Within RPBE ΔSCF on r²SCAN+rVV10 geometries, a surface Cu atom (bonded to 8 Cu, and to O of the adsorbate; 0.1 Å above the adsorbate-free surface's top heavy atom; one of 4 alike) beside adsorbed atomic O on pristine Cu(100) (0.99 nm⁻² coverage) is found to have a core-level Cu 2p3/2 binding energy (from the Fermi level, calibrated to one measured line) of 932.34 eV and a core-level Cu 2p3/2 binding-energy shift (relative to the substrate's own line) of -0.47 eV.